thallium indium iodide TlIn4I5 (space group R-3m) | DFT-PBEsol (remark: without LO-TO splitting) | ω_max(Γ) 98 cm-1
bismuth vanadium fluoride BiVF6 (space group R-3) | WC (remark: doubtful: it relaxed to a cell whose proportions differ from the given one's by over 8%) | net magnetic moment μ 0.2 Bohr magnetons per atom